First-principles data

| compound | case | theory | remark | core-level Co 2p3/2 binding energy (from the Fermi level, calibrated to one measured line) [eV] |
|---|---|---|---|---|
| clean (110)-oriented NiAl surface | Co atom (bonded to 7 C, and to Al of the surface) of intact adsorbed CoCp(CO)2, surface concentration Γ = 1.08 nm⁻² | RPBE ΔSCF on r2SCAN+rVV10 geometries | its lab check passed, but had no case like this; its calibration, in a metal, may not carry over; less sure for a transition metal in a compound | 779.06 |